## MnRu5Al4 [P4/mmm], (110) surface, 4.2 Å film
r²SCAN results
remark: doubtful
net magnetization: 0.47 μB per atom

## CaMgNi2In4 [Amm2]
GGA-PBEsol results
remark: without LO-TO splitting
highest phonon wavenumber at q = 0 (without LO–TO splitting): 206 cm^-1

## ZrAg4 [Immm], (001) surface, 14.5 Å film
SevenNet-0 (machine-learned potential) results
γ_surf: 0.95 J m-2

## triclinic KCN6O2 [P-1], B_C defect, 1-in-4 replacement
GGA-PBEsol results
ΔE_sub: 0.22 eV

## monoclinic In2Ga2AsSb3 [Pm], Te_Sb defect (site 3 of 3), 1-in-12 replacement
r2SCAN+D3(BJ) results
remark: doubtful: the moment doesn't fit the electron count, so bands are partly filled on this k-mesh
calculated highest occupied to lowest unoccupied eigenvalue gap: 0.000 eV

## MgGa [Cmcm], Pb substituting for Mg, 1 in 12
GGA-PBEsol results
ΔE_sub: 0.74 eV

## monoclinic Ca3Mg2Ag [C2/m], neutral B_i defect, calculated in a cell of 36 atoms
SG4 results
density of states within about 0.4 eV of the Fermi energy: 0.733 states/eV per atom

## tetragonal VRu4Si3 [P4/mmm]
r²SCAN results
density of states within about 0.4 eV of the Fermi energy: 0.364 states/eV per atom
spin polarisation in the vicinity of the Fermi level: 73.44 %
maximum local spin moment: 1.147 Bohr magnetons